Calculated properties

crystal	symmetry	system	functional	remark	initial-state shift in Ge 2p core-electron binding energy (ΔCEBE) from its perfect-crystal value, for a single atom 2.1 Å from the defect center [eV]	initial-state shift in Ge 2p core-electron binding energy (ΔCEBE) from its perfect-crystal value, for a single atom 2.2 Å from the defect center [eV]	ΔEB(Ge 2p) relative to the perfect crystal (initial state, mean of 2 atoms 2.3 Å from the defect centre) [eV]	ΔEB(Ge 2p) relative to the perfect crystal (initial state, mean of 3 atoms 3.6 Å from the defect centre) [eV]	ΔEB(Ge 2p) relative to the perfect crystal (initial state, mean of 6 atoms 3.9 Å from the defect centre) [eV]	initial-state shift in Ge 2p core-electron binding energy (ΔCEBE) from its perfect-crystal value, for a single atom 4.3 Å from the defect center [eV]
diamond-cubic Ge	Fd-3m	vacancy of Ge next to interstitial H, at the measured lattice, charge -3	r2SCAN	such values missed their lab check; one k-point can split like atoms by about 0.3 eV	-0.88	-1.05	-1.16	-0.53	-0.72	-0.74